First-principles data

Formula; Space group; Functional; Result
calcium hexafluoroplatinate; R-3; r2SCAN; "single-axis rms displacement u_rms (Ca, 298 K) 0.132 angstrom; single-axis rms displacement u_rms (Pt, 298 K) 0.116 angstrom; single-axis rms displacement u_rms (F, 298 K) 0.162 angstrom"
CoSF; P2/m; r2SCAN; "single-axis rms displacement u_rms (Co, 298 K) 0.078 angstrom; single-axis rms displacement u_rms (S, 298 K) 0.072 angstrom; single-axis rms displacement u_rms (F, 298 K) 0.096 angstrom"
YB; Cmcm; r2SCAN+rVV10; "single-axis rms displacement u_rms (Y, 298 K) 0.079 angstrom; single-axis rms displacement u_rms (B, 298 K) 0.081 angstrom"
Na6WP4; P63mc; r2SCAN; "single-axis rms displacement u_rms (Na, 298 K) 0.145 angstrom; single-axis rms displacement u_rms (W, 298 K) 0.090 angstrom; single-axis rms displacement u_rms (P, 298 K) 0.115 angstrom"
CsCd4P3; P4/mmm; r2SCAN+rVV10; "single-axis rms displacement u_rms (Cs, 298 K) 0.158 angstrom; single-axis rms displacement u_rms (Cd, 298 K) 0.128 angstrom; single-axis rms displacement u_rms (P, 298 K) 0.115 angstrom"
AgIn5Se8; P-42m; r2SCAN+rVV10; "single-axis rms displacement u_rms (Ag, 298 K) 0.190 angstrom; single-axis rms displacement u_rms (In, 298 K) 0.124 angstrom; single-axis rms displacement u_rms (Se, 298 K) 0.126 angstrom"
Ni3PtO2(BO3)2; C2/m; r2SCAN+U; "single-axis rms displacement u_rms (Ni, 298 K) 0.065 angstrom; single-axis rms displacement u_rms (Pt, 298 K) 0.048 angstrom; single-axis rms displacement u_rms (B, 298 K) 0.066 angstrom; single-axis rms displacement u_rms (O, 298 K) 0.071 angstrom"
KNiAl2(PO4)3·2H2O; C2/c; r2SCAN+U; "single-axis rms displacement u_rms (K, 298 K) 0.201 angstrom; single-axis rms displacement u_rms (Ni, 298 K) 0.082 angstrom; single-axis rms displacement u_rms (Al, 298 K) 0.069 angstrom; single-axis rms displacement u_rms (H, 298 K) 0.170 angstrom; single-axis rms displacement u_rms (P, 298 K) 0.071 angstrom; single-axis rms displacement u_rms (O, 298 K) 0.098 angstrom"
cubic perovskite lithium barium hydride; -; r2SCAN; "single-axis rms displacement u_rms (Li, 298 K) 0.117 angstrom; single-axis rms displacement u_rms (Ba, 298 K) 0.090 angstrom; single-axis rms displacement u_rms (H, 298 K) 0.161 angstrom"
Ba5Al5Pb; P-6m2; r2SCAN; "single-axis rms displacement u_rms (Ba, 298 K) 0.130 angstrom; single-axis rms displacement u_rms (Al, 298 K) 0.114 angstrom; single-axis rms displacement u_rms (Pb, 298 K) 0.140 angstrom"
LiSr3IrO6; C2/c; r2SCAN; "single-axis rms displacement u_rms (Li, 298 K) 0.143 angstrom; single-axis rms displacement u_rms (Sr, 298 K) 0.077 angstrom; single-axis rms displacement u_rms (Ir, 298 K) 0.058 angstrom; single-axis rms displacement u_rms (O, 298 K) 0.088 angstrom"
Rb3K3SrI8; R-3m; r2SCAN+rVV10; "single-axis rms displacement u_rms (Rb, 298 K) 0.196 angstrom; single-axis rms displacement u_rms (K, 298 K) 0.196 angstrom; single-axis rms displacement u_rms (Sr, 298 K) 0.178 angstrom; single-axis rms displacement u_rms (I, 298 K) 0.189 angstrom"